First-principles data

crystal, case, theory, remark, result
a-SiO2 (4.1 OH/nm²), "etch step (*O)2SiF2 + PF3(g) → (*O)SiF3 + *OPF2 (PF3 breaking the Si-O back bond; once the site has reacted with 1 HF), fourfold-coordinated Si, initially 1.57/1.58 Å from its F neighbors and 1.60/1.61 Å from its O neighbors, 1.61 Å bond dissociates, 1.45 nm² simulation cell", HSE06-D3(BJ)//r²SCAN+rVV10, "not checked against measurements; one patch of a glass that a learned potential made; one site of one small amorphous model; the surface is metastable, as it has a lower form", "adsorption energy before reaction (negative if bound) -0.58 eV; reaction energy (from the separated reactants to the product) -0.25 eV; reaction energy (from the separated reactants to the product, at the best site found) -0.31 eV"
"Si(100)(2×1)-Br, one Br atop each dimer atom", "etch step Br2(g) → Br (near the surface, with no covalent bond to it) + Br (on its neighbour Si), with none of the surface's bonds parted, where Br isn't free, but shares its unpaired electron with Br, 2.9 Å away (the first reaction of Br2 near the Si-Si back bond of (*Si)2(*SiBr)SiBr), cell area 1.18 nm²", r²SCAN+rVV10, not checked against measurements, adsorption energy before reaction (negative if bound) -0.25 eV